vdW-DF3-opt1 predicts that YNiC2 [Amm2] has a calculated energy band gap of 0.00 eV.
rVV10 predicts that HfV2S4Se2 [P-3m1] has a calculated energy band gap of 0.00 eV.